1. T2-phase Ta$_{5}$GeB$_{2}$, neutral Ta vacancy defect (Vac$_{Ta}$), 4c position, (x, y, z) = (0, 0, 0), tantalum-rich environment: DFT (r2SCAN) unrelaxed formation energy 3.56 eV, change of net moment 0.0 μB
2. Zr$_{2}$NbPd [P4/mmm, No. 123], (100) facet, terminated by a half-occupied layer of Zr over NbPd: DFT (r2SCAN) outer atoms move out from slab middle (Zr) -0.23 Å
3. Ba$_{4}$RhAu [C2/c, No. 15]: r2SCAN+rVV10 net magnetic moment 0.06 μB/atom
4. Zn2Ge3O8 [C2/m], neutral Ge vacancy, site 2a at 0 0 0, Ge-rich: DFT (r2SCAN) change of net moment 0.0 μB
5. CaAg$_{2}$(CO$_{3}$)$_{2}$ [R-3, No. 148], (01-18) facet, terminated by O over AgO, from the bulk band edges: DFT (r2SCAN) ionization energy 5.82 eV
6. Al7BN8 [Cm], C on N's site, site 2a at 0.42 0 0.67: hybrid DFT (HSE06) transition level above valence band (+3/+2) 0.71 eV, transition level below conduction band (+3/+2) 4.34 eV, transition level above valence band (+2/+1) 1.17 eV, transition level below conduction band (+2/+1) 3.89 eV, transition level above valence band (+1/0) 1.36 eV, transition level below conduction band (+1/0) 3.70 eV
7. chalcopyrite beryllium silicon nitride, N on the Si site (N$_{Si}$): r2SCAN with HSE06 band edges zero phonon line (hole capture at charge 0) 2.91 eV, relaxation energy (hole capture at charge 0) 1.08 eV, mean phonon energy (hole capture at charge 0) 62 meV, lower bound on the Huang Rhys factor (hole capture at charge 0) 17.6, classical barrier to nonradiative capture (hole capture at charge 0) 0.78 eV, emission peak if radiative (hole capture at charge 0) 1.83 eV
8. gamma-lithium metaborate, substitutional Zn impurity at the Li site (Zn$_{Li}$), growth conditions most conducive to defect formation: r2SCAN with HSE06 band edges (remark: further charges may be stable) formation energy with Fermi level in mid gap 1.50 eV
9. Cd0.114Mg0.886Se [F-43m], random alloy: r2SCAN+rVV10 mixing energy 0.6 meV/atom, interaction parameter 0.012 eV per shared site, density 3.58 g/cm³, volume above Vegard's law 0.0 %
10. AgZnGaSe3 [Cm], Ag migration by the interstitial mechanism, charge: 1, path: the easiest: HSE06 on a learned potential's paths migration barrier 0.07 eV
11. monoclinic gallia, substitutional Li impurity at the Ga site paired with a substitutional In impurity at the Ga site (Li$_{Ga}$–In$_{Ga}$): PBE0 (remark: the host may rearrange around In_Ga–Li_Ga(+2); the host may rearrange around In_Ga–Li_Ga(+1)) transition level above valence band (+2/+1) 1.00 eV
12. lithium ditungstate (Li$_{2}$W$_{2}$O$_{7}$) [P-1, No. 2], H interstitial (H$_{i}$), growth conditions most conducive to defect formation: r2SCAN with HSE06 band edges formation energy with Fermi level at valence band top (charge +1) -2.51 eV, formation energy with Fermi level at valence band top (charge 0) 1.24 eV, formation energy with Fermi level at valence band top (charge -1) 5.93 eV